bare Ru(0001), C atom (bonded to 3 H and C) of intact adsorbed BuSH, coverage 0.99 per nm² by r2SCAN ΔSCF on r2SCAN+rVV10 geometries (remark: its lab check passed, but had no case like this; at best metastable, as a reacted form is lower; the hole is probably overscreened in this small cell) => C 1s XPS peak position on a Fermi-referenced binding-energy scale calibrated with one measured line 284.78 eV
amorphous SiO2 surface with OH at an areal density of 4.1 nm⁻², C atom (in C3H7ClSi; bonded to 3 H and C) of the adsorbed product of the step O-H* + O-Si(nPr)Cl2* → (O)2Si(nPr)Cl* + HCl (earlier: Si(nPr)Cl3 binds at O-H and loses Cl as HCl), coverage 0.69 per nm² by HSE06 ΔSCF on r2SCAN+rVV10 geometries (remark: its lab check passed, but had no case like this; one small patch, and a learned potential made the glass; the surface is metastable, as it has a lower form; the product may have lower forms) => C 1s XPS peak position on a binding-energy scale zeroed at the adsorbate-free surface's vacuum level and calibrated with one measured line 290.37 eV
amorphous Al2O3 with 7.2 OH per nm², C atom (bonded to 2 H, O and C) of intact adsorbed SiMe3(OEt), coverage 0.90 per nm² by r2SCAN ΔSCF on r2SCAN+rVV10 geometries (remark: its lab check passed, but had no case like this; one small patch, and a learned potential made the glass; the surface is metastable, as it has a lower form) => C 1s XPS peak position on a binding-energy scale zeroed at the adsorbate-free surface's vacuum level and calibrated with one measured line 292.33 eV
β-Si3N4(0001) with 6.0 F and 6.0 NH per nm², C atom (in CH3; bonded to 3 H, and to Si of the surface) of reacted AlMe2(OiPr) (split into C4H10AlFO (with F from the slab, on F) and CH3 (on Si)), coverage 0.67 per nm² by r2SCAN ΔSCF on r2SCAN+rVV10 geometries (remark: its lab check passed, but had no case like this; other products may be lower) => C 1s XPS peak position on a binding-energy scale zeroed at the adsorbate-free surface's vacuum level and calibrated with one measured line 289.19 eV
Si(100)-(2×1):Cl with Cl–Si–Si–Cl dimers, C atom (in C6H10; bonded to 2 C, and to Cl of the surface) of reacted 3-hexyne (turned into C6H10Cl (with Cl from the slab, on Si)), coverage 0.85 per nm² by r2SCAN ΔSCF on r2SCAN+rVV10 geometries (remark: other products may be lower) => C 1s XPS peak position on a binding-energy scale zeroed at the adsorbate-free surface's vacuum level and calibrated with one measured line 290.77 eV
O(2×1)/Mo(110) with threefold-hollow adsorption at θ_O = 0.5, C atom (bonded to 3 H and C) of intact adsorbed RuCpEt(CO)2, coverage 0.89 per nm² by PBEsol ΔSCF on r2SCAN+rVV10 geometries (remark: its lab check passed, but had no case like this) => C 1s XPS peak position on a Fermi-referenced binding-energy scale calibrated with one measured line 284.30 eV
hydroxylated (001) face of monoclinic-phase HfO2 bearing 7.6 bridging OH groups per square nanometer, C atom (in C5H7O2; bonded to H and 2 C) of reacted acetylacetone (enol) (split into C5H7O2 (on Hf) and H (on O)), coverage 0.95 per nm² by PBEsol ΔSCF on r2SCAN+rVV10 geometries (remark: its lab check passed, but had no case like this; other products may be lower) => C 1s XPS peak position on a binding-energy scale zeroed at the adsorbate-free surface's vacuum level and calibrated with one measured line 289.13 eV